Q: What does RPBE//rev-vdW-DF2 give for NH2NH adsorbed on ethylbenzene-precovered Ru(0001) (1.3 PhEt/nm²) (1.59 nm² cell, PhEt: ethylbenzene) (remark: the same calculation in rev-vdW-DF2 missed its lab check on clean surfaces; the clean surface's cell may differ in width)?
A: The change in adsorption energy from the clean surface (positive if weaker) is 0.34 eV.

Q: What does r2SCAN+SOC + Boltzmann transport with a constant relaxation time give for orthorhombic palladium monosilicide (r2SCAN structure, axes b < a < c) (remark: the same calculation in r2SCAN missed its lab check on Hall coefficients for a constant mean free path)?
A: The ordinary weak-field Hall coefficient at 295 K (negative if electron-like) (field along a) is 0.609 ×10⁻¹⁰ m³/C, the ordinary weak-field Hall coefficient at 295 K (negative if electron-like) (field along b) is -3.00 ×10⁻¹⁰ m³/C, the ordinary weak-field Hall coefficient at 295 K (negative if electron-like) (field along c) is 0.610 ×10⁻¹⁰ m³/C and the ordinary weak-field Hall coefficient at 295 K (negative if electron-like) (averaged over directions) is -0.593 ×10⁻¹⁰ m³/C.